HSE06+D3 run on monoclinic V2OCl4 in C2/m finished: net spin moment = 0.00 μB/atom
r2SCAN meta-GGA run on tetragonal Ba2PtO2 in I4/mmm finished: calculated bandgap = 1.05 eV
r²SCAN+rVV10 run on orthorhombic TiVO4(NO3) in Imm2 finished: net spin moment = 0.00 μB/atom
HSE06 hybrid DFT run on monoclinic ZrTa2O6 in P21/c finished: calculated bandgap = 1.24 eV
r²SCAN+rVV10 run on orthorhombic IrSF in Pbcn finished: net spin moment = 0.00 μB/atom
DFT (PBEsol) run on tetragonal NaCo2Se2 in I4/mmm finished: net spin moment = 0.37 μB/atom
r2SCAN meta-GGA run on tetragonal V4Ni5 in I4/mmm finished: atomic volume = 11.6 Å^3/atom
r²SCAN+rVV10 run on trigonal SnIr2O6 in P-31m finished: atomic volume = 11.1 Å^3/atom
r2SCAN meta-GGA run on orthorhombic Fe4CoB3 in Fmm2 finished: E_form = -0.20 eV atom⁻¹
the RPA on formation and cohesion (on r²SCAN's orbitals) run on wurtzite-derived BeCN2 finished: E_f (RPA) = -0.45 eV atom⁻¹, cohesive energy in the random-phase approximation = 5.41 eV atom⁻¹
r2SCAN meta-GGA run on cubic Mg3NiO4 in Pm-3m finished: density = 4.42 g/cc, cohesive energy E_c = 5.18 eV atom⁻¹
r²SCAN+DMFT at 600 K, paramagnetic run on monoclinic V2B2O5 in P21/c finished: largest unscreened (instantaneous) local moment along one axis within DMFT = 3.01 μB, largest persistent on-site moment along one axis in the paramagnetic DMFT solution = 2.95 μB, DMFT band gap in the paramagnetic phase = 3.9 eV
HSE06 hybrid DFT run on trigonal SrMg2Sb2 in P-3m1 finished: calculated minimum direct band gap = 2.18 eV
r2SCAN meta-GGA run on tetragonal Cd2AuGaS4 in I-42m finished: density = 5.55 g/cc, E_hull (compound itself excluded from the hull) = 68 meV/atom, cohesive energy E_c = 3.15 eV atom⁻¹
r2SCAN meta-GGA run on orthorhombic LaScHfO5 in Fdd2 finished: density = 6.79 g/cc, E_hull (compound itself excluded from the hull) = 45 meV/atom, cohesive energy E_c = 7.37 eV atom⁻¹
r²SCAN+rVV10 run on rhombohedral ZnRh2SiS6 in R-3m finished: net spin moment = 0.00 μB/atom